First-principles data

crystal & case & theory & remark & ΔG of the reactant complex vs. separated reactants (25 °C) [kJ/mol] & free energy of the Si–O bond-forming transition state TS1 relative to the isolated reactants at 25 °C [kJ/mol] & ΔG(INT1, adduct) at 25 °C relative to separated reactants [kJ/mol] & free energy of intermediate 2 (an adduct) with respect to the isolated reactants at 25 °C [kJ/mol] & relative Gibbs energy of transition state 3 (Si-F cleavage and 2 H transfers, separated reactants = 0, 25 °C) [kJ/mol] & Gibbs free energy of the product complex relative to the separated reactants at 25 °C [kJ/mol] \\
\hline
the aqueous cleavage of the Si-F bond of Si(SiH3)3-F (a cluster model of silicon after a halogen's etch) by water & 2 further explicit waters, in pure water, associative path & LC-ωPBE-D3(BJ)/SMD//B3LYP-D4 & this method missed its lab check & 20.6 & 77.2 & 71.2 & 82.5 & 83.2 & 28.8 \\